DFT results

With r2SCAN meta-GGA, we obtain for Mg2Y2Pd8Sn3Pb [Cm, monoclinic] a mean distance from Sn to its 14 nearest neighbours of 3.057 Å and a mean distance from Pb to its 14 nearest neighbours of 3.121 Å.